Ga3Al2As3Sb2 [R3m], (11-20) surface plane, 4.1 Å slab; PBEsol; ionization energy: 5.2 eV
zinc silicon nitride (ZnSiN2) [R3m], (11-20) surface plane, 7.7 Å slab; PBE; ionization energy: 5.5 eV
HgCdSTe [P3m1], (11-20) surface plane, 8.7 Å slab; HSE06; ionization energy: 6.0 eV
Zn2SeS [Pmn2_1], (100) surface plane, 7.8 Å slab; HSE06; ionization energy: 6.7 eV